1. hafnium interfacial diffusion at the coincidence-lattice interface of Ru(0001) against Ti-terminated TiN(111), matched at 16:13 surface cells, rotated by 13.9°, TiN strained by 0.3% and 0.3%: GGA-PBEsol (remark: the same calculation in r2SCAN missed its lab check; an idealized interface) relative stability of substitutional Hf (energy above the lowest-energy Hf state there) 0.00 eV, substitutional hafnium–ruthenium vacancy pair energy relative to the most stable hafnium state there 1.49 eV